{"compound": "α-Zr", "space_group": "P63/mmc", "system": "neutral H interstitial, 36-atom cell", "method": "DFT (PBE)", "density of states within about 0.4 eV of the Fermi energy [states/eV per atom]": 1.122}
{"compound": "yttrium nickel borocarbide", "space_group": "I4/mmm", "method": "DFT (PBEsol)", "density of states within about 0.4 eV of the Fermi energy [states/eV per atom]": 0.389}
{"compound": "lithium nickel dioxide", "space_group": "I4_1/amd", "system": "substitutional Zn impurity at the Li site, 1 out of 8", "method": "DFT (PBE)", "density of states within about 0.4 eV of the Fermi energy [states/eV per atom]": 0.377}
{"compound": "ordered PdGe0.5Si0.5", "space_group": "Pmn2_1", "method": "PBE+SOC", "density of states within about 0.4 eV of the Fermi energy [states/eV per atom]": 0.286}
{"compound": "AlZrHf2", "space_group": "Pmm2", "method": "DFT (r2SCAN)", "density of states within about 0.4 eV of the Fermi energy [states/eV per atom]": 0.851}
{"compound": "Al5AgTi2", "space_group": "P2", "system": "substitutional W impurity at the Ti site (site 2 of 2), x_W = 25%", "method": "revPBE", "density of states within about 0.4 eV of the Fermi energy [states/eV per atom]": 0.634}
{"compound": "shandite-type Ni3Sn2S2", "space_group": "R-3m", "system": "Te substituting for S, 1 in 8", "method": "SCAN", "remark": "doubtful: the cell isn't fully relaxed", "density of states within about 0.4 eV of the Fermi energy [states/eV per atom]": 0.450}
{"compound": "NbTaHf2N4", "space_group": "P-6m2", "method": "SCAN", "density of states within about 0.4 eV of the Fermi energy [states/eV per atom]": 0.340}
{"compound": "MoWTaP3", "space_group": "Amm2", "system": "substitutional C impurity at the P site (next to 4 Mo and 2 W), x_C = 6.67%", "method": "DFT (r2SCAN)", "density of states within about 0.4 eV of the Fermi energy [states/eV per atom]": 0.390}
{"compound": "AlIn2AsSb2", "space_group": "P3m1", "method": "vdW-DF2", "remark": "doubtful", "density of states within about 0.4 eV of the Fermi energy [states/eV per atom]": 0.056}
{"compound": "skutterudite Os4LaP12", "system": "substitutional As impurity at the P site, 1 out of 24", "method": "DFT (PBEsol)", "remark": "doubtful", "density of states within about 0.4 eV of the Fermi energy [states/eV per atom]": 0.236}
{"compound": "VTaH", "space_group": "Cm", "method": "WC", "density of states within about 0.4 eV of the Fermi energy [states/eV per atom]": 0.614}
{"compound": "ordered Sn0.375Si0.125Ge0.5", "space_group": "P-43m", "system": "substitutional Sb impurity at the Sn site, 1 out of 12", "method": "DFT (PBE)", "remark": "doubtful", "density of states within about 0.4 eV of the Fermi energy [states/eV per atom]": 0.139}
{"compound": "AlY2Si2", "space_group": "C2/m", "system": "at a (001) biaxial strain of +1.5%", "method": "DFT (LDA)", "density of states within about 0.4 eV of the Fermi energy [states/eV per atom]": 0.442}
{"compound": "Si5C2Ge2Sn", "space_group": "R3m", "system": "substitutional B impurity at the C site (site 1 of 2), x_B = 16.7%", "method": "DFT (PBEsol)", "density of states within about 0.4 eV of the Fermi energy [states/eV per atom]": 0.199}
{"compound": "Si8C7Ge", "space_group": "Pm", "method": "DFT (PBE)", "density of states within about 0.4 eV of the Fermi energy [states/eV per atom]": 0.084}